When PdAsP (Cc) is calculated with PET-OMat-S (machine-learned potential), the polycrystalline shear wave velocity is 2.645 km/s and the Debye temperature from elastic constants is 329.8 K.